DFT results

r²SCAN+D3(BJ) predicts that a sheet of ScSCl in Pmmn (1 layer) has an ionization potential of 7.03 eV.
GGA-PBEsol predicts that the (110) Rb<sub>2</sub>SiF<sub>6</sub> surface in Fm-3m, no. 225 (5.9 Å slab) has an ionization potential of 8.03 eV.
GGA-PBEsol predicts that the (11-20) CsRbAuCl surface in R3m, no. 160 (12.0 Å slab) has an ionization potential of 4.66 eV.
r²SCAN gives the (11-20) La<sub>2</sub>RuAlO<sub>6</sub> surface in R-3, no. 148 (8.3 Å slab) an ionization potential of 4.39 eV.
GGA-PBEsol gives the (11-20) Sc<sub>2</sub>CS surface in P6<sub>3</sub>/mmc, no. 194 (5.1 Å slab) an ionization potential of 3.90 eV.
HSE06 gives the (100) ordered Si<sub>0.5</sub>Ge<sub>0.25</sub>Sn<sub>0.25</sub> surface in Fmm2, no. 42 (12.1 Å thick hydrogen-passivated film) an ionization potential of 4.75 eV.
r²SCAN+D4 predicts that a 2D sheet of CeH₂P₂O₆ in P3̄m1 (1 layer) has an ionization potential of 7.04 eV.
r²SCAN gives the (100) RaAgSF surface in P4/nmm, no. 129 (8.6 Å slab) an ionization potential of 4.15 eV.
r²SCAN predicts that the (010) Ba<sub>3</sub>IrO<sub>6</sub> surface in C2/m, no. 12 (9.0 Å slab) (remark: not the ground state; doubtful: the cells may differ in a second way, such as a distortion that only some of them made, so their differences needn't come from the stated change) has an ionization potential of 4.09 eV.
GGA-PBEsol predicts that the (100) CuIrS<sub>2</sub> surface in C2/m, no. 12 (17.5 Å slab) has an ionization potential of 4.13 eV.
HSE12s gives a 2D sheet of TaMo₃ReS₁₀ in Cm (2 layers) (remark: doubtful) an ionization potential of 5.51 eV.
r²SCAN predicts that the (11-20) CdZn<sub>2</sub>S<sub>2</sub>Se surface in R3m, no. 160 (5.9 Å slab) has an ionization potential of 6.19 eV.
r²SCAN predicts that the (100) surface of Ag2S3 in Fdd2 (9.0 Å film) has an ionization potential of 5.71 eV.
LDA predicts that the (100) surface of K2NaScF6 in I4/m (8.9 Å film) has an ionization potential of 7.03 eV.
PBEsol+D3 gives a sheet of LuInI<sub>6</sub> in C2, no. 5 (1L) an ionization potential of 6.19 eV.
HISS+SOC gives the (100) FrCuO surface in Cmcm, no. 63 (15.2 Å slab) an ionization potential of 3.41 eV.
r²SCAN predicts that the (010) CsOsNO<sub>3</sub> surface in Pnma, no. 62 (7.3 Å slab) has an ionization potential of 7.29 eV.
r²SCAN+rVV10 gives a sheet of PbO in Pnma, no. 62 (1L) an ionization potential of 5.02 eV.
GGA-PBEsol predicts that the InGaAl₂P₂Sb₂ (010) surface in Cm (4.1 Å film) has an ionization potential of 5.35 eV.
PBEsol+U predicts that the (100) AgZnVO<sub>4</sub> surface in I-4, no. 82 (5.1 Å slab) has an ionization potential of 6.63 eV.
r²SCAN+D3(BJ) gives the (110) CsAgS<sub>3</sub> surface in C2/c, no. 15 (10.3 Å slab) (remark: doubtful: a label or description may not fit the structure that was computed) an ionization potential of 4.86 eV.
HSE06 predicts that the (11-20) surface of UCu2As2 in P-3m1 (4.0 Å film) has an ionization potential of 4.13 eV.
HSE06+D3 predicts that a sheet of Hf<sub>3</sub>ZrS<sub>2</sub>Se<sub>6</sub> in Pm, no. 6 (1L) has an ionization potential of 6.25 eV.
HSE06 predicts that the (001) Zr<sub>3</sub>Al<sub>2</sub>O surface in P4<sub>1</sub>32, no. 213 (5.5 Å slab) (remark: doubtful: this k-mesh is coarse for a metal) has an ionization potential of 3.40 eV.
GGA-PBEsol gives a sheet of Pt<sub>3</sub>SeS<sub>5</sub> (remark: doubtful) an ionization potential of 6.05 eV.
GGA-PBEsol gives the (110) monoclinic AlNbO<sub>4</sub> surface (10.7 Å slab) an ionization potential of 7.09 eV.
GGA-PBEsol gives the (010) surface of In2MnTeO8 in Cmmm (10.4 Å film) an ionization potential of 6.77 eV.
SOGGA predicts that the (100) Pb<sub>4</sub>GeSe<sub>5</sub> surface in I4, no. 79 (9.5 Å slab) has an ionization potential of 4.63 eV.
HSE06 gives the (010) surface of In3Ga2As4Sb in Cm (8.5 Å film) an ionization potential of 5.27 eV.
GGA-PBEsol predicts that the (100) CsCuBr<sub>3</sub> surface in I4/mmm, no. 139 (11.0 Å slab) has an ionization potential of 5.86 eV.
r²SCAN+rVV10 predicts that the (110) LiZrRhSn surface in F-43m, no. 216 (4.5 Å slab) has an ionization potential of 3.16 eV.
In the lab, AgCl (Fm-3m) shows an ionisation energy of 6 eV (photoemission threshold). r²SCAN gives the (001) facet of chlorargyrite (AgCl) (8.2 Å slab) an ionization potential of 5.68 eV.